DFT results

Compound, Space group, Method, Result
LaAs2O4I, P4/mmm, hybrid DFT (HSE06), density of states within about 0.2 eV of the Fermi level 0.035 states/eV per atom
Pb2CdTe3, I4/mmm, SevenNet-0 (machine-learned potential), shear modulus (Hill average) 10.75 GPa; Young's modulus (Hill average) 28.70 GPa; elastic constant C11 53.70 GPa; elastic constant C12 29.85 GPa; elastic constant C13 3.82 GPa; elastic constant C33 77.37 GPa